Calculations on AlAs2Sc in R-3m, no. 166 with PET-OMAD-S (machine-learned potential) yield a mean atomic volume of 19.0 Å3/atom.
With PBE, we obtain for FeO6RuSr2 in Fm-3m, no. 225 (remark: not the ground state; doubtful) a magnetic moment of 0.68 μ_B/atom.
With optB88-vdW, we obtain for a (0001) thin film of CoNi2 (~12 Å thick ({111} of the parent cubic lattice), outermost Ni replaced by Ru) a magnetic moment of 0.61 μ_B/atom.
With PBE, we obtain for ZnCdSn2O6 in R3 (remark: doubtful: it includes the strain energy of another functional's geometry) an E_f of -1.34 eV per atom.